DFT results

When W3Rh5 in #38 is calculated with HSE12s, the density of states within about 0.4 eV of the Fermi energy is 0.596 states/eV per atom.

We ran MACE-MPA-0 (machine-learned potential) on Mg2Sn2GeO8 in #12 (remark: without LO-TO splitting) and found that its highest phonon wavenumber at q = 0 (without LO–TO splitting) is 692 cm⁻¹.

When a Pt dopant on a Pd site in Nb2MnPd in #123 (1 in 8) is calculated with r2SCAN+rVV10, the energy of substitution is -0.69 eV.

When InGa5PAs5 in #8 is calculated with DFT-PBEsol, the me* is 0.03 m_0.

When the (010) surface of wolframite-type MgMoO4 in P2/c (5.7 Å film) is calculated with DFT-PBEsol, the electron affinity (EA) is 3.84 eV.

When FeCu2Al4 in #139 is calculated with DFT-PBEsol, the density of states within about 0.4 eV of the Fermi energy is 0.469 states/eV per atom.

We ran DFT-r2SCAN on a Mo dopant on a Ti site in TiIrRhIn in #119 (1 in 8) and found that its unit cell dimension a is 4.198 Å, its cell parameter along the c axis is 7.085 Å, its average distance from the dopant site to its 12 nearest neighbors is 2.817 Å and its change in average atomic volume is 0.163 %.

We ran DFT-PBEsol on Y4BiP3S4 in #121 (remark: doubtful: the cell and its end members may not have kept one structure) and found that its YBiS–YPS mixing energy (P4/nmm endmembers as reference) is 10.85 meV per atom.

We ran DFT (LDA) on Hf6MnAs2 in #189 and found that its total magnetic moment per atom is 0.06 μB/atom.

When a neutral missing Hf atom (site 4 of 4) in Hf8CN7 in #10 (32-atom cell) is calculated with DFT-PBEsol, the density of states within about 0.4 eV of the Fermi energy is 0.245 states/eV per atom.

We ran DFT-PBEsol on Ag5Al in #65 and found that its volume per atom is 16.4 Å³ per atom.

When Hf2InC (hafnium indium carbide) in #160 is calculated with r2SCAN-L, the density of states within about 0.2 eV of the Fermi energy is 0.244 states/eV per atom and the average Fermi velocity is 6.203 10⁵ m/s.